Computed values

amorphous In-Ga-Zn-O (In:Ga:Zn = 1:4:1), In atom (neighbours O at 2.04, 2.07, 2.08 and 2.08 Å; nearest metal Ga at 3.37 Å; 4.01 Å from the defect) at an O vacancy with one H 2.2 Å away (charge 0; as H on metal; the missing O was bonded to 3 Ga; the metals nearest to the vacant site are Ga at 1.6 Å, Ga at 1.7 Å, Ga at 2.4 Å, Ga at 3.7 Å and Ga at 3.7 Å)
functional: r2SCAN
remark: a learned potential made the glass; this form is never the stable one in HSE06
s contribution to the local spin moment in the PAW sphere: 0.000 electrons
p-projected spin density integrated over the atomic PAW sphere: 0.000 electrons
d-orbital spin population in the atom's PAW sphere: 0.000 electrons